Calculated properties

Formula, System, Theory, Remark, Result
the gas-phase reaction Ca(OEt)2 → Ca(OH)(OEt) + C2H4, -, r2SCAN-D4//PBE0-D3(BJ), not checked against measurements, enthalpy of reaction at 298 K 63.8 kJ mol⁻¹
gas-phase reaction Sb(NEt2)3 → Sb(NHEt)(NEt2)2 + C2H4, -, ωB97M-V//PBE0-D3(BJ), not checked against measurements, enthalpy of reaction at 298 K 77.3 kJ mol⁻¹; ΔG_rxn at 298 K and 1 bar 26 kJ mol⁻¹; ΔG_rxn at 500 K and 1 bar -10 kJ mol⁻¹; ΔG_rxn at 700 K and 1 bar -45 kJ mol⁻¹
gas-phase reaction Cu(thd)2 + HF → CuF(thd) + Hthd, "thd: 2,2,6,6-tetramethyl-3,5-heptanedionato", r2SCAN-D4//PBE0-D3(BJ), not checked against measurements, enthalpy of reaction at 298 K 75.0 kJ mol⁻¹
gas-phase reaction HfCpCl3 + cyclo[NHSiH2NHSiH2] → Hf(NHSiH2NHSiH2Cl)CpCl2, second reactant: a molecular model of a silazane ring of two Si; surface modeled: silicon nitride, PW6B95-D3(BJ)//ωB97X-D3(BJ), "not checked against measurements; the new group bends back onto the metal, which a surface may not allow; a structure keeps a stray imaginary mode", ΔH_rxn at 298 K -79.3 kJ mol⁻¹
gas-phase reaction NH3 + Si(OCH3)(OSiH3)3 → Si(OH)(OSiH3)3 + CH3NH2, second reactant: a molecular model of a methoxy group; surface modeled: silica, PW6B95-D3(BJ)//ωB97X-D3(BJ), not checked against measurements, ΔH_rxn at 298 K -7.9 kJ mol⁻¹
gas-phase reaction cyclo[C(CH2CH3)CH2CH2CHCHCH] → cyclo[C(CH2CH3)CH2CHCHCHCH] + H, -, r2SCAN-D4//PBE0-D3(BJ), not checked against measurements, enthalpy of reaction at 298 K 285.3 kJ mol⁻¹
gas-phase reaction SiH3(nPr) → SiH2 + C3H8, -, CCSD(T)//PBE0-D3(BJ), -, enthalpy of reaction at 298 K 218.7 kJ mol⁻¹
gas-phase reaction Mo(NEt2)4 → Mo(NHEt)(NEt2)3 + C2H4, -, PBE0-D3(BJ), not checked against measurements, enthalpy of reaction at 298 K 94.0 kJ mol⁻¹; molar reaction entropy Δ_rS_m at 298 K and 1 bar 182 J/(mol K)
the gas-phase reaction Al(Me-amd)(CH3)2 → AlH(CH3)2 + CH3NC(CH3)NCH2, "Me-amd: N,N'-dimethylacetamidinate", PBE0-D3(BJ), the same calculation in ωB97M-V missed its lab check, "enthalpy of reaction at 298 K 329.6 kJ mol⁻¹; ΔrS at 298 K, 1 bar 185 J/(mol K)"
gas-phase reaction AlH3 + NH3 → AlH2(NH2) + H2, -, r2SCAN-D4//PBE0-D3(BJ), not checked against measurements, enthalpy of reaction at 298 K -95.9 kJ mol⁻¹
gas-phase reaction Al(dmap)(CH3)2 → Al(CH3N(CH2)CH2CH(CH3)O)(CH3) + CH4, dmap: 1-dimethylamino-2-propoxide, ωB97M-V//PBE0-D3(BJ), not checked against measurements, enthalpy of reaction at 298 K 102.2 kJ mol⁻¹
gas-phase reaction Si2H6 → SiH(SiH3) + H2, -, r2SCAN-D4//PBE0-D3(BJ), the program warned about an electronic state, enthalpy of reaction at 298 K 247.2 kJ mol⁻¹
gas-phase reaction BiH2(SMe) → BiH + MeSH, -, PBE0-D3(BJ), not checked against measurements; spin-orbit coupling is treated only roughly, enthalpy of reaction at 298 K 59.3 kJ mol⁻¹; molar reaction entropy Δ_rS_m at 298 K and 1 bar 134 J/(mol K)
"TiCl₄ + (CH₃)₂NNH₂ → Ti(CH₃N(CH₃)NH)Cl₃ + HCl (protonolysis, gas phase)", -, PBE0-D3(BJ)//ωB97X-D3(BJ), the same calculation in ωB97M-V missed its lab check on transition metals' reaction enthalpies, ΔH_rxn at 298 K -8.6 kJ mol⁻¹
the gas-phase abstraction Ru(EtCp)2 + H → Ru(cyclo[C(CH2CH2)CHCHCHCH])(EtCp) + H2, -, ωB97M-V//ωB97X-D3(BJ), this method missed its lab check on transition metals' reaction enthalpies, ΔH_rxn at 298 K -9.9 kJ mol⁻¹; reaction Gibbs energy Δ_rG at 100 °C and 1 bar -20.3 kJ mol⁻¹; reaction Gibbs energy Δ_rG at 200 °C and 1 bar -23.7 kJ mol⁻¹; reaction Gibbs energy Δ_rG at 300 °C and 1 bar -27.3 kJ mol⁻¹; reaction Gibbs energy Δ_rG at 400 °C and 1 bar -31.0 kJ mol⁻¹
gas-phase reaction Ir(EtCp)(cod) → Ir(EtCp) + cod, "cod: 1,5-cyclooctadiene", ωB97M(2)//PBE0-D3(BJ), not checked against measurements, enthalpy of reaction at 298 K 534.0 kJ mol⁻¹